r2SCAN run on Pd (331) surface (space group Fm-3m, #225) finished: work function = 4.87 eV [experimental value: Pd (Fm-3m): work function = 4.99 eV (Richardson value, thermionic emission)]
r2SCAN+U+rVV10 run on AgO₂Rh (0001) surface (space group P6₃/mmc, #194) finished: work function = 4.87 eV
r2SCAN run on CaCu₃Se₃ (11-23) surface (space group R-3, #148) finished: work function = 4.86 eV
r2SCAN run on RuTa₃W (001) surface (space group Cmcm, #63) finished: work function = 4.65 eV
rev-vdW-DF2 run on rhombohedral Sb (01-12) surface (space group R-3m, #166) finished: work function = 4.35 eV [experimental value: Sb (rhombohedral, R-3m): work function = 4.55 eV]
r2SCAN run on Fe3AlGe (space group R-3m), (0001) surface finished: work function = 5.00 eV
r2SCAN run on Au₂Ni₄Si₇ (010) surface (space group C2/m, #12), without spin polarization finished: work function = 4.92 eV
r2SCAN run on Zr2V2C3 (space group C2/m), (101) surface finished: work function = 3.70 eV
r2SCAN run on B2 CoZr (210) surface (space group Pm-3m, #221) finished: work function = 3.92 eV
r2SCAN run on RhSSn (010) surface (space group Pbca, #61) finished: work function = 4.61 eV
r2SCAN run on RbMo3Se3 (space group P63/m), (21-30) surface finished: work function = 3.57 eV
r2SCAN run on InY₃ (10-12) surface (space group P6₃/mmc, #194) finished: work function = 3.15 eV
r2SCAN run on AlB₂Ir₅Sc₂ (311) surface (space group P4/mbm, #127) finished: work function = 4.58 eV
r2SCAN run on Heusler Pd₂ScSn (211) surface finished: work function = 3.95 eV
r2SCAN run on CuMgPd₂ (100) surface (space group I4/mmm, #139) finished: work function = 4.31 eV
r2SCAN run on Cu₃Pt₂Tb (20-21) surface (space group P6/mmm, #191) finished: work function = 4.03 eV